With r2SCAN, we obtain for an O atom (bonded to 1 In, 1 Ga and 2 Zn; 2.85 Å from the defect) at an O vacancy (charge 0; the missing O was bonded to 2 Ga and 1 Zn; nearest metals Ga at 1.4 Å, Ga at 1.5 Å, Zn at 2.8 Å, In at 2.9 Å and In at 3.4 Å) in amorphous InGaZnO₄ (a-InGaZnO₄) (remark: not checked against measurements; a learned potential made the glass; includes a lasting rearrangement of the glass; with the core hole its sign may differ) an initial-state O 1s binding-energy shift (relative to its element's mean in the defect-free film) of 0.17 eV and an initial-state O 1s binding-energy shift (relative to the same atom without the defect) of -0.29 eV.